Simulation summary

| Formula | Space group | System | Theory | Lowest optical phonon at the zone centre (negative if imaginary) [cm⁻¹] |
|---|---|---|---|---|
| diamond (C) | - | +2.25% shear strain between [001] and [110] | GFN1-xTB (tight binding) | 1297 |
| GeSe | P3m1 | - | rVV10 | 161.6 |
| B4PAs2Sb | R3m | +1% biaxial strain in the (11-20) plane, other dimensions held | hybrid DFT (HSE06) | 95.55 |
| MnGaGe | P4/nmm | -0.8% uniaxial strain along [100] | DFT (PBEsol) | 96.61 |